Simulation summary

monoclinic Ga$_{4}$Te$_{3}$S [Cm] by r²SCAN+D3(BJ) (remark: doubtful) => CBM effective mass 0.25 m_e
triclinic TaNb$_{5}$O$_{15}$ [P1] by DFT (PBEsol) (remark: doubtful) => CBM effective mass 1.97 m_e
orthorhombic Al$_{4}$PSb$_{2}$As [Pmm2] by DFT (PBEsol) => CBM effective mass 0.16 m_e
monoclinic AgInI$_{4}$ [P2/m] by PBE+D3 => CBM effective mass 0.80 m_e
Sb4Se3Te3 [Pm], sheet, 1 layer by PBE+D3(BJ) => CBM effective mass 0.11 m_e
triclinic BPS$_{3}$O [P1] by DFT (PBEsol) => CBM effective mass 0.59 m_e
trigonal SiSSe [P3m1], isolated sheet, 3-layer by PBEsol+D3(BJ) => CBM effective mass 0.26 m_e
triclinic MoTe$_{4}$Br [P$\bar{1}$], isolated sheet, layer count 1 by DFT (r2SCAN) => CBM effective mass 0.47 m_e